crystal & space group & case & functional & remark & E_form (EF at midgap) [eV] \\
\hline
Ba4Ti3O10 & Fmm2, no. 42 & Ba interstitial, in the growth that favours it most & r2SCAN with HSE06 band edges & further charges may be stable & 2.49 \\
BaSr2O3 & Immm, no. 71 & Sr interstitial, in the growth that favours it most & r2SCAN with HSE06 band edges & further charges may be stable & 2.77 \\